Simulation summary

PbHOBr (space group P63mc) by r2SCAN → electron effective mass 0.47 m_e
C4 Ge3 (space group C2/m) by GFN1-xTB (tight binding) → volume 11.5 Å³/atom
MnZn6Ga6 (space group C2/m) by v2-sregTM → density of states within about 0.4 eV of the Fermi level 0.403 states/eV per atom, spin polarisation near the Fermi level -23.10 %, largest spin moment on one atom 2.882 μB
Br14 C20 N4 (space group P-1), at 3 GPa by r2SCAN+D3(BJ) → volume 16.6 Å³/atom
Mo2 Se5 Te3 V1 W1 (space group Pm), at 4.5 GPa by PBEsol+DMFT → largest lasting moment of a d shell in the paramagnet 0.320 μB, largest instantaneous moment of a d shell 1.868 μB, mass enhancement of the quasiparticles 1.148
Pb3ZnS4 (space group P-43m) by HSE06+BSE → median energy of the optical transitions 4.266 eV
NiCo2CuSn4 (space group C2/m) by SevenNet-l3i5 (machine-learned potential) → volume 17.7 Å³/atom
cubic TiAl3, -1.5% biaxial strain in the (001) plane by EAM (force field) → volume 16.4 Å³/atom
C4H6N10 (space group P21/c) by HISS → calculated smallest direct gap 2.709 eV
Ga2 Mg1 Rh4 V1 (space group P4/mmm) by MACE-MPA-0 (machine-learned potential) → bulk modulus 168 GPa
Co3 Nb2 Ru1 (space group R-3m), +3% biaxial strain in the (0001) plane, other dimensions held by MACE-MPA-0 (machine-learned potential) → energy relative to the unstrained cell 36.82 meV/atom, mean in-plane stress, positive in tension 13.32 GPa
F6 Mg1 Ti1 (space group R-3) by r2SCAN → shear modulus (Hill average) 31.15 GPa, Young's modulus (Hill average) 57.57 GPa, elastic constant C11 53.08 GPa, elastic constant C12 -28.59 GPa, elastic constant C13 13.87 GPa